Task: estimate the DFT-PBEsol result for a (11$\bar{2}$0)-oriented Al2 In2 N1 P3 surface (space group #156) (7.7 Å thin film).
Answer: surface energy 0.69 J/m2

Q: What does DFT-PBEsol give for a (11$\bar{2}$0)-oriented intermetallic Co$_{2}$PdNi$_{4}$ surface (space group #166) (3.8 Å thin film)?
A: The D(E) averaged from about 0.2 eV below to about 0.2 eV above E$_{F}$ is 1.582 states/eV per atom, the degree of spin polarisation around E$_{F}$ is -78.44 % and the largest on-site spin moment is 2.014 μ_B.

Q: What does r2SCAN+rVV10 give for sulfur substituting for fluorine in Cl2 F1 Fe1 K1 (space group #123) (1 out of 6) (remark: doubtful)?
A: The net spin magnetic moment per cell is 0.000 μ_B and the largest on-site spin moment is 3.493 μ_B.

Q: What does vdW-DF-cx give for silicon substituting for antimony in B2 P1 Sb1 (space group #160) (1 out of 7)?
A: The calculated widest gap in the density of states around E$_{F}$ is 0.321 eV and the calculated HOMO-LUMO gap is 0.000 eV.